DFT results

InCdGaF6 (P312), O substituting for F, 1 in 18
functional: hybrid DFT (HSE06)
remark: doubtful: the result may have an error that comes from the set-up or the analysis
highest spin moment of any atom: 0.162 Bohr magnetons

LaPdHg (P-62m, no. 189)
functional: DFT (r2SCAN)
lattice parameter along the a axis: 7.821 Å
unit-cell edge length c: 4.042 Å
mass per unit volume: 10.38 g/cm3
mean nearest-neighbour (NN) spacing: 2.968 Å
shortest interatomic distance d_min: 2.861 Å

TaRhNiZn (I-4m2, no. 119), (100)-oriented surface, d_slab = 7.7 Å
functional: hybrid DFT (HSE06)
calculated energy gap: 0.00 eV

Cr4FeIr4 (Imm2, no. 44)
functional: MACE-MPA-0 (machine-learned potential)
E_form: -0.06 eV/atom

La2Au (Pnma, no. 62), (001)-oriented surface, d_slab = 9.4 Å
functional: hybrid DFT (HSE06)
calculated energy gap: 0.00 eV

CuAl3 (R-3m, no. 166), substitutional mercury impurity at the aluminum site (site 1 of 4), on 1 of 24 sublattice sites
functional: DFT (PBEsol)
substitutional energy: 0.45 eV

FeNi2 (P-3m1, no. 164), neutral antisite iron on the nickel sublattice, 27-atom simulation cell
functional: r2SCAN+rVV10
mean density of states in a window of roughly ±0.4 eV centred on EF: 0.829 states/eV per atom
spin polarization P close to the Fermi level: -66.78 %
total spin magnetic moment of the cell: 40.53 Bohr magnetons
highest spin moment of any atom: 3.093 Bohr magnetons

La3RuIn (R3c, no. 161)
functional: hybrid DFT (HSE06)
mean density of states in a window of roughly ±0.4 eV centred on EF: 0.563 states/eV per atom

Co4PtNi15 (P4/mmm, no. 123)
functional: vdW-DF-C09
mean density of states in a window of roughly ±0.4 eV centred on EF: 1.402 states/eV per atom
spin polarization P close to the Fermi level: -65.81 %
highest spin moment of any atom: 1.649 Bohr magnetons

Ir3Ni (I4/mmm)
functional: DFT (r2SCAN)
average volume per atom: 13.4 Å³/atom

K2IrBr6 (Fm-3m)
functional: hybrid DFT (HSE06)
remark: doubtful: it includes the strain energy of another functional's geometry
E_form: -1.06 eV/atom

ZrGaAl2 (P4/mmm, no. 123), neutral aluminum vacancy defect, 32-atom simulation cell
functional: DFT (PBEsol)
mean density of states in a window of roughly ±0.4 eV centred on EF: 0.393 states/eV per atom

Sc6Cu2O (P2_1/c, no. 14), substitutional lithium impurity at the copper site, on 1 of 8 sublattice sites
functional: DFT (r2SCAN)
lattice parameter along the a axis: 6.054 Å
b-axis lattice constant: 6.223 Å
unit-cell edge length c: 10.60 Å
⟨dNN⟩ (dopant site, 6-fold coordination): 2.784 Å
ΔV/V (per-atom volumes): 0.671 %

RbICl (P-1, no. 2), substitutional calcium impurity at the rubidium site, on 1 of 10 sublattice sites
functional: DFT (r2SCAN)
remark: doubtful: it includes the strain energy of another functional's geometry
substitutional energy: -1.60 eV

Pd2P (Fm-3m, no. 225), (111)-oriented surface, d_slab = 19.6 Å
functional: AM05
work function Φ: 4.28 eV

Ga3N2P (R3)
functional: DFT (LDA)
calculated energy gap between occupied and unoccupied states: 0.152 eV

ordered In0.8Al0.2N (R3m, no. 160), substitutional oxygen impurity at the nitrogen site (site 5 of 5), on 1 of 15 sublattice sites
functional: DFT (r2SCAN)
lattice parameter along the a axis: 3.452 Å
unit-cell edge length c: 42.71 Å
⟨dNN⟩ (dopant site, 4-fold coordination): 2.206 Å
ΔV/V (per-atom volumes): 0.807 %

BeHgZn2Te4 (I-4, no. 82), substitutional indium impurity at the zinc site (site 2 of 2), on 1 of 10 sublattice sites
functional: PBEsol+D3(BJ)
calculated largest Eg near the Fermi energy: 0.842 eV
calculated energy gap between occupied and unoccupied states: 0.000 eV

ordered RbCl0.2I0.8 (Immm, no. 71), (100)-oriented surface, d_slab = 10.0 Å
functional: DFT (r2SCAN)
electron affinity χ: 1.38 eV

BeHgS2 (Pna2_1, no. 33), (100)-oriented surface, d_slab = 12.8 Å
functional: HSE12s
ionisation energy: 6.68 eV

HfZrSn (Pnma, no. 62), neutral antisite hafnium on the tin sublattice, 24-atom cell, μi = μi(pure element)
functional: AM05
remark: doubtful: it includes the strain energy of another functional's geometry
formation enthalpy: 1.72 eV

Ca2La2InSnGe4 (P2/m, no. 10)
functional: WC
mean density of states in a window of roughly ±0.4 eV centred on EF: 0.404 states/eV per atom

Fe2Pd6Cu (Fmmm, no. 69), (001)-oriented surface, d_slab = 11.6 Å
functional: EAM (force field)
specific surface energy: 1.74 J m-2

PdPt4Ag3 (Amm2, no. 38)
functional: EAM (force field)
average volume per atom: 15.3 Å³/atom